formula & case & theory & remark & result \\
\hline
the reaction Mo(cyclo[C(CH2)CHCHCHCHCH])* → Mo* + cyclo[C(CH2)CHCHCHCHCH]* on Mo(110) & - & harmonic transition-state theory on RPBE//rev-vdW-DF2 & an adsorbate's ring lies on the surface, and has nearly left its metal & log₁₀ of the forward rate constant k_f (s⁻¹) at 200 °C 6.3; log₁₀ of the forward rate constant k_f (s⁻¹) at 300 °C 7.5; log₁₀ of the forward rate constant k_f (s⁻¹) at 400 °C 8.3 \\
HCOOH* → HCOO* + H* step on the (10-15) facet of Ru precovered with 0.6 p-cymene per nm² & 1.69 nm² cell, cymene: p-cymene & harmonic transition-state theory on RPBE//rev-vdW-DF2 & an adsorbed state may be short-lived; the search may have missed a lower arrangement of the layer & log₁₀ of the forward rate constant k_f (s⁻¹) at 200 °C 8.2; log₁₀ of the forward rate constant k_f (s⁻¹) at 300 °C 9.1; log₁₀ of the forward rate constant k_f (s⁻¹) at 400 °C 9.7 \\
transfer of one hydrogen atom from CH3OH* to the surface, leaving CH2OH*, on Ir(111) initially covered with 1.9 Cp rings/nm² & 1.61 nm² cell & harmonic transition-state theory on r2SCAN+rVV10//rev-vdW-DF2 & the same calculation in rev-vdW-DF2 missed its lab check on clean surfaces' barriers; the layer has a lower arrangement that the search missed & log₁₀ of the forward rate constant k_f (s⁻¹) at 200 °C 5.8; log₁₀ of the forward rate constant k_f (s⁻¹) at 300 °C 6.8; log₁₀ of the forward rate constant k_f (s⁻¹) at 400 °C 7.5; common logarithm of the rate constant of the back reaction in s⁻¹ per site, at 300 °C and unit coverages 4.2 \\
reaction Rh(Me-amd)(CO)2* → Rh(CH3NC(CH3)NCH2)(CO)2* + H* on Rh(111) precovered with 23.5 B per nm² & 1.57 nm² cell, Me-amd: N,N'-dimethylacetamidinate & harmonic transition-state theory on optB88-vdW//rev-vdW-DF2 & the same calculation in rev-vdW-DF2 missed its lab check on clean surfaces' barriers; the surface itself rearranges; an adsorbed state may be short-lived; the layer has a lower arrangement that the search missed; the search may have missed a lower arrangement of the layer & log₁₀ of the forward rate constant k_f (s⁻¹) at 200 °C 9.0; log₁₀ of the forward rate constant k_f (s⁻¹) at 300 °C 9.6; log₁₀ of the forward rate constant k_f (s⁻¹) at 400 °C 10.1 \\